## free-standing (100) slab of polar orthorhombic (Pca21) HfO2 with 4 cation layers, polar c axis, optimized in-plane lattice constants, as-cut surface areas used, unpassivated
one-shot HSE06 on r²SCAN+rVV10 orbitals and geometries results
remark: not checked against measurements
energy of the crystal that it was cut from relative to the bulk monoclinic (P21/c) phase: 71.9 meV per cation

## freestanding ZrO2 membrane with (111) faces and 5 cation layers, derived from the centrosymmetric Pbcn polymorph, orientation given for a 5.0 × 5.6 × 5.2 Å bulk cell, each surface carrying 1 adsorbed HF per 48 Å²
PBEsol on r²SCAN+rVV10 geometries results
remark: not checked against measurements
energy of the crystal that it was cut from relative to the bulk monoclinic (P21/c) phase: 159.5 meV per cation

## free-standing (011) slab of polar orthorhombic (Pca21) Hf0.5Zr0.5O2 with 8 cation layers, c-axis polarization, plane-by-plane Hf/Zr alternation, top and bottom each with 3 NH in place of O per 37 Å² cell
HSE06 on r²SCAN+rVV10 geometries results
remark: not checked against measurements
energy of the crystal that it was cut from relative to the bulk monoclinic (P21/c) phase: 66.5 meV per cation